First-principles data

Within OFR2, tetragonal CoPt2Ni (P4/mmm) (remark: doubtful: it includes the strain energy of another functional's geometry) is found to have an energy relative to the composition-weighted average of Ni3Co and Pt3Co in their Pm-3m forms of -39.66 meV atom⁻¹.

tetragonal Co2Pt5Ni (I4/mmm) was studied in GGA-PBEsol, where its energy relative to the composition-weighted average of Ni3Co and Pt3Co in their Pm-3m forms equals -12.78 meV atom⁻¹, its ν (Hill average) equals 0.301, its isotropic aggregate V_P equals 4.871 km/s, its transverse wave speed c_T in a polycrystalline solid equals 2.600 km/s and its Debye temperature derived from elastic moduli equals 362.8 K.

Within vdW-DF-cx, tetragonal Co2PtNi5 (I4/mmm) (remark: doubtful: it includes the strain energy of another functional's geometry) is found to have an energy relative to the composition-weighted average of Ni3Co and Pt3Co in their Pm-3m forms of -8.702 meV atom⁻¹.